Mo [Im-3m], cleavage fracture on a (100) plane decorated with Pd_Mo substitutional defects, 1 Pd per 4 primitive in-plane unit cells (planar density 2.52 × 10¹⁴ cm⁻²), electrically neutral cell, fracture plane between layers initially 1.58 Å apart
functional: RPBE on rescaled r2SCAN geometries
remark: not checked against measurements; may be of another magnetic state
change in the rigid work of separation per Pd atom (from the pure crystal's): -2.42 eV
peak traction (in rigid separation, estimated at r2SCAN's peak opening): 32.1 GPa
relative change in the peak traction (from the pure crystal's, estimated at r2SCAN's peak opening): -13.6 %